First-principles data

* BeAg2SnTeSe3 in P1: r²SCAN+D3(BJ) energy of mixing from BeAg2SnSe4 and BeAg2SnTe4 in the I-4 structure 7.652 meV/atom